L10 PtZn by r²SCAN => reflectance (450 nm) 48 %, reflectance (550 nm) 56 %, reflectance (633 nm) 61 %, reflectance (650 nm) 62 %
YZn17Zr (space group R3m) by r²SCAN => electrons per atom (filled shells, Y 4d) 3.1, band centre from the Fermi level (filled shells, Y 4d) -2.28 eV, electrons per atom (filled shells, Zr 4d) 3.8, band centre from the Fermi level (filled shells, Zr 4d) -1.93 eV, electrons per atom (filled shells, Zn 3d) 10, band centre from the Fermi level (filled shells, Zn 3d) -7.93 eV
BIr6Mg2 (space group Fm-3m) by r²SCAN => volume 13.9 Å³ per atom
Ca2CdCs3F9 (space group P-3m1) by r²SCAN => electron density of states mass 0.66 m_e, effective density of conduction states at 300 K 1.3e+19 per cm³, distance to the next conduction band 2.05 eV, hole mass 7.4 m_e, hole density of states mass 17 m_e, effective density of valence states at 300 K 1.7e+21 per cm³